Calculated properties

| Compound | Space group | Case | Theory | Remark | Result |
|---|---|---|---|---|---|
| Al6P3As2Sb | Cm | Hg incorporated on the Al sublattice (Hg_Al) (site 4 of 6), 1 in 36 | r²SCAN+D3(BJ)-ATM | doubtful: the moment doesn't fit the electron count, so bands are partly filled on this k-mesh | calculated widest DOS gap near the Fermi level EF 0.992 eV; calculated gap between the highest occupied and lowest unoccupied levels 0.000 eV |
| MgIrP | P2_1/c | Pt incorporated on the Ir sublattice (Pt_Ir), 1 in 8 | r²SCAN+rVV10 | - | N(E) within ~0.4 eV of EF 0.209 states/eV per atom |
| MoZnInF6 | P312 | - | DFT (LDA) | - | calculated energy gap 1.20 eV |
| Y2PtTe | R-3m | - | DFT-PBEsol | - | volume per atom 26.1 A^3/atom |
| MnFe4 | R-3m | - | DFT-PBEsol | - | a-axis length 3.931 Å; c lattice constant 12.05 Å; ρ 8.597 g cm⁻³; average nearest-neighbour interatomic distance 2.405 Å; shortest interatomic distance 2.405 Å |
| Y6ZnTe2 | P-62m | - | optB88-vdW | - | N(E) within ~0.4 eV of EF 1.280 states/eV per atom |
| Hf3Zr2S8Te2 | P-3m1 | - | DFT-r2SCAN | - | N(E) within ~0.4 eV of EF 0.192 states/eV per atom |
| TiSnPt2S8 | P2/m | Nb incorporated on the Pt sublattice (Nb_Pt) (site 1 of 2), 1 in 4 | DFT-HSE06 | - | calculated widest DOS gap near the Fermi level EF 0.470 eV; calculated gap between the highest occupied and lowest unoccupied levels 0.000 eV |
| RbSiH3(010) surface | P2_1/m | 13.4 Å film | DFT-PBEsol | - | surface energy 0.15 J/m^2 |
| SrTl3 | - | (111) film, about 8 Å thick, with Ba for the outermost Sr | DFT-r2SCAN | doubtful: the k-mesh, or the interpolation on it, may be too coarse | N(E) within ~0.2 eV of EF 0.614 states/eV per atom |
| KLiZnO2(100) surface | C2/m | 9.3 Å film | DFT-r2SCAN | - | E_vac − E_VBM 2.95 eV |
| Ti4Pt4Ge3Si | R3m | - | r²SCANh | - | calculated widest DOS gap near the Fermi level EF 1.640 eV; calculated gap between the highest occupied and lowest unoccupied levels 1.640 eV |
| Hf5Zr3N4 | Cm | - | DFT-r2SCAN | - | N(E) within ~0.4 eV of EF 0.626 states/eV per atom; G_Hill 93.71 GPa; Young's modulus (Voigt–Reuss–Hill average) 238.7 GPa; mixing energy relative to Hf2N and Zr2N in the P-3m1 structure 0.137 meV per atom; VRH Poisson's ratio 0.273; isotropic aggregate VP 5.304 km/s |
| KS | P-62m | - | DFT-r2SCAN | - | harmonic mean of the directional hole effective masses 1.901 m_e |
| SrHg3 | P63/mmc | Na substituting for Sr, 1 in 6 | DFT-PBEsol | - | N(E) within ~0.4 eV of EF 0.464 states/eV per atom |
| MgMn6Sn6 | P6/mmm | Si incorporated on the Sn sublattice (Si_Sn) (site 1 of 3), 16.7% Si | AM05 | doubtful | net μ_spin per cell 12.55 μ_B |